r2SCAN gives orthorhombic copper cadmium tin selenide (Cu<sub>2</sub>CdSnSe<sub>4</sub>) (space group #40) a density of 5.665 g/cm³, a mean distance to the nearest neighbour of 2.451 Å, a lattice constant a of 8.227 Å, a lattice constant b of 8.271 Å and a lattice constant c of 11.62 Å. As measured, Cu2CdSnSe4 (tetragonal, I-42m) has a density of 5.75 g/cm³ (experimental).